Computed values

[PBEsol ΔSCF on r²SCAN+rVV10 geometries] clean (111) surface of iridium, Cl atom (bonded to Mo) of intact adsorbed MoCl5, coverage 0.98 per nm² (remark: its lab check passed, but had no case like this; may be in another magnetic state; a charge-transfer final state, so the main line may lie higher): Cl 2p3/2 core-level binding energy relative to E_F (calibrated against one experimental peak) = 197.41 eV
[rev-vdW-DF2] the reaction SiCH3* + H* → CH4* + Si* on Si-terminated tetragonal MoSi2(112) precovered with 14.5 O per nm², 1.24 nm² cell (remark: this method missed its lab check on clean surfaces' barriers; the surface itself rearranges; the layer rearranges into a higher form than its reference, and a lower one may exist; the layer has a lower arrangement that the search missed; may include a further rebuilding of the surface; a lower minimum lies just before the saddle): E_a relative to separately adsorbed reactants = 1.86 eV
[r²SCAN+rVV10] Si(100)-(2×1), with one H on each dimer atom, reaction Si-H* + GaMe3 → Si-GaMe2* + CH4 (ligand exchange on a hydrogen-ended surface), 1.18 nm² cell: Ga-Si bond length of the newly formed bond in the product = 2.40 Å
[optB88-vdW//r²SCAN+rVV10] bare tungsten(110), inhibitor layer of bis(dimethylamino)dimethylsilane (bound by SiMe2(NMe2)2 → SiC4H12N* + C2H6N*), 1.48 nm² cell (remark: r2SCAN+rVV10 missed its lab check on layers' densities and losses): differential reaction energy per molecule between coverages of 0 and 0.7 nm⁻² = -2.93 eV, differential reaction energy per molecule between coverages of 0.7 and 1.3 nm⁻² = -2.58 eV, differential reaction energy per molecule between coverages of 1.3 and 2 nm⁻² = 1.82 eV
[a collision-limit estimate on ωB97M(2)//PBE0-D3(BJ)] the gas-phase reaction Sb(NH2)3 → Sb(NH2)2 + NH2 (remark: not checked against measurements): log10 of the upper-bound first-order rate constant (s⁻¹) in the high-pressure limit at 200 °C = -14.0, log10 of the upper-bound first-order rate constant (s⁻¹) in the high-pressure limit at 300 °C = -8.4, log10 of the upper-bound first-order rate constant (s⁻¹) in the high-pressure limit at 400 °C = -4.4
[B2GP-PLYP-D3(BJ)//ωB97X-D3(BJ)] WOI + I⁺ + 2e⁻ channel in the electron ionization of gas-phase WOI2 (remark: not checked against measurements; includes a large, rough spin-orbit shift): thermochemical onset at 0 K = 13.82 eV
[LAK on r²SCAN geometries] amorphous 10:1:1 indium-gallium-zinc oxide, In atom (with a share of the trapped electrons; neighbours O at 2.16, 2.18 and 2.22 Å; nearest metal In at 2.90 Å; 2.62 Å from the defect) at interstitial H (charge -1; as a hydroxyl; nearest metals In at 2.4 Å, In at 2.5 Å, In at 2.5 Å, In at 2.6 Å and In at 3.1 Å) (remark: such values missed their lab check, which had only other elements; a learned potential made the glass; it may ionize in a larger cell; metals trap two of the electrons, and in HSE06 such forms are almost never as stable as charge +1; includes a lasting rearrangement of the glass): C_Q(¹¹⁵In) = -232 MHz, quadrupolar asymmetry parameter η_Q = 0.75
[PBEsol (partly with r²SCAN force constants) + T-matrix and Boltzmann transport] bixbyite diindium trioxide in Ia-3, No. 206, F interstitial, charge -1, no free-carrier scattering, 1e20 defects/cm³ (remark: the same calculation in r2SCAN missed its lab check on dopants that give free carriers; the defect's scattering is probably a little low): lattice contribution to the thermal conductivity at 200 K = 19.9 W/(m·K), lattice contribution to the thermal conductivity at 400 K = 8.81 W/(m·K), lattice contribution to the thermal conductivity at 600 K = 5.91 W/(m·K)
[DD-PBE0 on HSE06 geometries] quartz-type germanium(IV) oxide, F incorporated on the O sublattice, charge 0, spin 1/2, about C1 symmetry, nucleus: Ge with 3 O at 1.77 to 1.78 Å, with the most spin (remark: this charge is never the stable one; the isotropic part lacks core polarization): ⁷³Ge Fermi contact hyperfine interaction = -774 MHz, ⁷³Ge anisotropic hf coupling A_aniso (A∥ = A_iso + 2A_aniso) = -20.5 MHz
[HISS] interstitial H in amorphous In-Ga oxide (In:Ga = 1:2), mean over sites (remark: a learned potential made the glass; not checked against measurements): thermodynamic transition level (+1/-1) below E_C (only the hydride considered at q = -1) = -0.37 eV
[rev-vdW-DF2] reaction cyclo[CH2CHCHCHCHCH]* → C6H6* + H* on Al-terminated γ-TiAl(110): carbon-hydrogen distance in the activated complex (bond being broken) = 1.39 Å, transition-state imaginary-mode wavenumber with immobile slab atoms, sign dropped = 986 cm-1, net adsorbate charge at the transition state from Bader analysis = -0.83 e, ΔZPE‡ (forward) = -0.16 eV
[DFT (r2SCAN)] complex of one oxygen vacancy and 2 fluorine atoms near the a-Al2O3/a-InGaZnO4 interface, 0.6 Å into the amorphous Al2O3 from interface 1 (remark: one site in one model; a lower structure may be missing; includes a wider rearrangement of the stack; not checked against measurements): reaction energy of passivation with F2 as the atomic reservoir, E_F at midgap of amorphous InGaZnO4 (negative if exothermic) = -5.63 eV, passivation reaction energy (negative if exothermic) from 2 HF, releasing H2, Fermi level at mid-gap of amorphous InGaZnO4 = 0.00 eV
[r²SCAN+rVV10] Hf0.5Zr0.5O2:(V,N) in the polar Pca2₁ phase, 6.25% cation-site V and 3.12% anion-site N, stress-free, one quasi-random Hf15Zr15V2O62N2 cell: effective coordination of O atoms = 3.3, mean bond length around O = 2.123 Å, effective coordination of N atoms = 1.0, mean bond length around N = 1.640 Å
[r²SCAN + a Boltzmann size-effect model] tetragonal YAu2Si2 in I4/mmm, No. 139, (001) top surface, current along [100], single crystal with fully diffuse surfaces (remark: not checked against measurements; its bulk resistivity comes from a calculation that missed its lab check): line resistivity at 295 K (5 nm CD, aspect ratio 1) = 53.0 μΩ cm, line resistivity at 295 K (10 nm CD, aspect ratio 1) = 35.3 μΩ cm, line resistivity at 295 K (20 nm CD, aspect ratio 1) = 26.5 μΩ cm
[LAK on r²SCAN geometries] amorphous 4:1:1 indium-gallium-zinc oxide, In atom (bonded to 5 O at 2.06 to 2.21 Å), defect-free, quenched sample 1 (remark: such values missed their lab check, which had only other elements; a learned potential made the glass): C_Q(¹¹⁵In) = -248 MHz
[r²SCAN ΔSCF on r²SCAN+rVV10 geometries] bare C54-TiSi2(001), O atom (bonded to C, and to Si and Ti of the surface) of intact adsorbed CF3COOH, coverage 0.64 per nm² (remark: its lab check passed, but had no case like this; the thin slab distorts; the surface is metastable, as it has a lower form): O 1s core-level binding energy relative to E_F (calibrated against one experimental peak) = 532.34 eV
[LAK on r²SCAN geometries] a-InGaZnO4 obtained at a quenching rate of 3 K ps⁻¹, O atom (bonded to 3 In and 1 Zn at 2.13 to 2.20 Å), defect-free, quenched sample 5 (remark: such values missed their lab check; a learned potential made the glass): ¹⁷O quadrupolar coupling constant C_Q = -2.60 MHz
[LDA on r²SCAN geometries] ZnTe in F-43m, slip by 1/2[1-10] on (111), in the shuffle set (remark: not checked against measurements): unstable stacking energy, atoms relaxed only perpendicular to the fault plane = 767 mJ/m²
[RPBE-D3//r²SCAN+rVV10] CoCp2 adsorbed on bare Ge(100), with buckled dimers (p(2×2)), coverage 0.78 per nm², intact (remark: the same calculation in r2SCAN+rVV10 missed its lab check; partly dissociated, with a bond stretched by over 18%; a dense layer's value rather than a lone molecule's): electronic adsorption energy ΔE_ads, exothermic negative = -1.17 eV
[one-shot HSE06 on r²SCAN+rVV10 orbitals and geometries] free-standing (110) slab of tetragonal (P42/nmc) ZrO2 with 6 cation layers, indexed on a 3.6 × 3.6 × 5.2 Å cell, with 1 × (O added as a peroxide) on each face per 26 Å² cell (remark: not checked against measurements; it may have no barrier to the lower form; only metastable): γ_surf (mean of both faces, relative to the crystal and free O2 at 0 K) = 1.81 J m-2, total energy referenced to the bulk monoclinic (P21/c) crystal and isolated O2 molecules at T = 0 K = 594.6 meV per cation, E_ads per O bound as peroxide (vs. bare film + O2, negative if favorable) = 0.041 eV, shift in bulk-based ionization potential from the bare-slab value (averaged over both surfaces) = -0.01 eV
[hybrid DFT (HSE06)] α-quartz SiO2 in P3221, interstitial F next to interstitial H, charge +1, spin 1/2, about C1 symmetry, nucleus: Si with 4 O at 1.60 to 1.63 Å, 3.06 Å from the atom with the most spin (remark: HSE06, which gave the structure, may spread the hole too far; the isotropic part lacks core polarization): eigenvalue of A(²⁹Si) closest to zero = 0.44 MHz, intermediate-magnitude principal value of the ²⁹Si hyperfine tensor = 2.36 MHz, largest-magnitude principal component of A(²⁹Si) = 2.57 MHz
[ωB97M-V/C-PCM//B3LYP-D4] the aqueous cleavage of the Si-Si bond of Si(SiH3)2(OH)-SiH3 (a cluster model of silicon) by HO2⁻ (keeping its O-O bond), 3 further explicit waters, etchant at 1 mol/L, associative path (remark: this method missed its lab check): free energy of the pre-reaction complex with respect to the isolated reactants at 25 °C = -19.4 kJ mol⁻¹, free energy of the Si–O bond-forming transition state TS1 relative to the isolated reactants at 25 °C = 12.0 kJ mol⁻¹, relative free energy ΔG of the adduct IM1 at 25 °C (separated reactants taken as zero) = -9.6 kJ mol⁻¹, Gibbs free energy of TS2 (Si–Si bond cleavage) relative to the separated reactants at 25 °C = 19.8 kJ mol⁻¹, Gibbs free energy of the second intermediate (bond cleaved, new group on the central atom) relative to the separated reactants at 25 °C = 4.9 kJ mol⁻¹, free energy of the H-transfer transition state TS3 relative to the isolated reactants at 25 °C = 9.1 kJ mol⁻¹
[r²SCAN+rVV10] P21/c monoclinic phase of Hf0.5Zr0.5O2 with Mg dopants at 3.12% of cation sites and charge-neutralizing O vacancies at 1.56% of sites, clamped to the polar phase's (001) plane at +1% biaxial strain, in its own lowest orientation, one quasi-random Zr16Hf15MgO63 cell: mean Mg charge state from Bader partitioning, positive for electron loss = 1.77 e, mean Hf charge state from Bader partitioning, positive for electron loss = 2.72 e, mean Zr charge state from Bader partitioning, positive for electron loss = 2.68 e, mean O charge state from Bader partitioning, positive for electron loss = -1.36 e
[r²SCAN+rVV10] Zn2 cluster adsorbed on the clean (-111) surface of monoclinic HfO2, lowest heaped or upright form: minimum Zn–Zn distance within the cluster = 2.64 Å, d_min to surface O = 2.11 Å, cluster charge by Bader (QTAIM) partitioning = 0.14 e, cluster net spin magnetic moment from Hirshfeld analysis = 0.0 μ_B, cluster–substrate binding energy excluding the relaxation of the detached cluster (positive = bound) = 0.91 eV